{"compound": "Heusler HfNi2Al", "space_group": "Fm-3m", "system": "(110) surface, 8.5 Å film", "method": "PBEsol", "electron work function [eV]": 4.10}
{"compound": "Al2 Cu1 Ni1", "space_group": "Fm-3m", "method": "PBEsol", "lowest Γ-point phonon frequency excluding acoustic modes (imaginary reported as negative) [1/cm]": 142.0}
{"compound": "B1 Rh6 Sc2", "space_group": "Fm-3m", "system": "neutral Sc_Rh center, 36-atom cell", "method": "r2SCAN", "density of electronic states g(E) within roughly 0.4 eV on either side of the Fermi level [states/eV per atom]": 0.660}
{"compound": "Hf2 Mo1 Pb1", "space_group": "P4/mmm", "method": "r2SCAN", "density of electronic states g(E) within roughly 0.4 eV on either side of the Fermi level [states/eV per atom]": 0.458}
{"compound": "Cu1 Ni1 Si2 Y1(100) surface", "space_group": "I-4m2", "system": "5.9 Å film", "method": "LDA", "density of electronic states g(E) within roughly 0.2 eV on either side of the Fermi level [states/eV per atom]": 0.681}
{"compound": "Bi3S4", "space_group": "R-3m", "method": "v2-sregTM", "density of electronic states g(E) within roughly 0.4 eV on either side of the Fermi level [states/eV per atom]": 0.327}
{"compound": "Ti2GaN MAX phase", "system": "Nb_Ti center, 1 in 16", "method": "r2SCAN", "lattice constant a [Å]": 3.001, "length of lattice vector c [Å]": 13.30, "doped-site bond distance d_avg, averaged over the 3 nearest neighbours [Å]": 2.160, "relative change in volume per atom [%]": 0.563}
{"compound": "Ba2SeTe", "space_group": "R-3m", "method": "r2SCAN", "heat of formation [eV/atom]": -2.24}
{"compound": "Al2 As1 In2 P3", "space_group": "Cm", "system": "Sn_As center, 1 in 4", "method": "DSH", "calculated largest gap near E_F [eV]": 0.702, "calculated E_LUMO − E_HOMO [eV]": 0.000}
{"compound": "Al3 Cu1(11-20) surface", "space_group": "R-3m", "system": "5.6 Å film", "method": "LDA", "remark": "doubtful", "density of electronic states g(E) within roughly 0.2 eV on either side of the Fermi level [states/eV per atom]": 0.345}
{"compound": "CrB-type TaB(100) surface", "system": "9.8 Å film", "method": "PET-OMat-S (machine-learned potential)", "surface formation energy [J m⁻²]": 3.84}
{"compound": "Cu1 K1 S1", "space_group": "Pnma", "system": "Te_S center, 1 in 8", "method": "r2SCAN", "energy of substitution [eV]": 0.91}
{"compound": "Ba1 Ge2 Mg4 Si1", "space_group": "P4/mmm", "method": "r²SCAN+SOC", "density of electronic states g(E) within roughly 0.4 eV on either side of the Fermi level [states/eV per atom]": 0.145}
{"compound": "Bi1 Rh4 Sb3 Sr2", "space_group": "C222", "system": "Cd_Sb center (5-fold site), 1 in 9", "method": "SG4", "density of electronic states g(E) within roughly 0.4 eV on either side of the Fermi level [states/eV per atom]": 0.636}
{"compound": "Ga3 In1 P1 Sb3", "space_group": "R3m", "system": "Ge_Ga center, 1 in 12", "method": "PBEsol", "energy of substitution [eV]": 0.95}
{"compound": "Co1 Ge4 Ir2", "system": "(110) film, about 10 Å thick (on the ordered crystal's own axes)", "method": "SG4", "electron work function [eV]": 4.59}
{"compound": "TiPt", "space_group": "P4/mmm", "method": "r²SCAN+SOC", "remark": "doubtful: it includes the strain energy of another functional's geometry", "heat of formation [eV/atom]": -0.96}
{"compound": "Ge3 Pd1 Sc3(100) surface", "space_group": "C2/m", "system": "9.5 Å film", "method": "r²SCAN+rVV10", "electron work function [eV]": 3.78}
{"compound": "Ti2CF2", "system": "neutral F vacancy in a sheet, 45-atom cell, from the pure elements", "method": "r2SCAN", "defect formation energy [eV]": 5.79}
{"compound": "Ir4 Pd1 Sc5(110) surface", "space_group": "P4/mmm", "system": "4.5 Å film", "method": "LDA", "remark": "doubtful", "density of electronic states g(E) within roughly 0.2 eV on either side of the Fermi level [states/eV per atom]": 0.574}
{"compound": "Ba2 Ge1 Mg2 Pb1", "space_group": "Imma", "method": "LDA", "volume per atom [A^3/atom]": 29.6}
{"compound": "Nb1 Zr2(001) surface", "space_group": "P4/nmm", "system": "11.3 Å film", "method": "optB88-vdW", "density of electronic states g(E) within roughly 0.2 eV on either side of the Fermi level [states/eV per atom]": 1.578}
{"compound": "Zr2CuZn6", "space_group": "P-3m1", "system": "(0001) surface, 11.0 Å film", "method": "HSE06", "density of electronic states g(E) within roughly 0.2 eV on either side of the Fermi level [states/eV per atom]": 0.655}
{"compound": "Fe1 Mn1 Ni2", "space_group": "R3m", "method": "HSE06", "remark": "doubtful: the result may owe much to the strain of another method's geometry", "magnetization M [Bohr magnetons per atom]": 1.97}